Mo2P4O15 (space group P21/c) by r2SCAN+U => V/N 14.0 Å³/atom
Ba2MgGa3Ge4 (space group P-4m2) by DFT (r2SCAN) => V/N 23.4 Å³/atom